Task: estimate the HSE06 result for the (10$\bar{1}$2) surface plane of hexagonal Cl$_{3}$MgRb (space group P6$_{3}$/mmc) (a half layer of Cl termination above Mg, from the bulk band edges).
Answer: electron affinity 1.91 eV

Q: What does r²SCAN with HSE06 band edges give for Cl on F's site in Cs2HfF6 (space group P-3m1) (remark: further charges may be stable)?
A: The unpaired electrons (charge +2) is 0.00, the unpaired electrons (charge +1) is 1 and the unpaired electrons (charge 0) is 0.00.